Computed values

With RPBE at r²SCAN's lattice, we obtain for S on N's site next to a vacancy of Ga in wurtzite GaN (P63mc) (charge +1, C3v symmetry) (remark: the ground state's spin is unsure) a mean separation of the defect's sulfur atom from 3 neighbouring gallium atoms of 2.316 Å.